First-principles data

amorphous phase of In-Ga-Zn-O with 1:3:6 cation stoichiometry, O atom (bonded to 1 In and 2 Ga at 1.82 to 2.13 Å), defect-free, quenched sample 4; LAK on r²SCAN geometries (remark: such values missed their lab check; a learned potential made the glass); ¹⁷O quadrupole coupling C_Q (eQV_zz/h) 4.46 MHz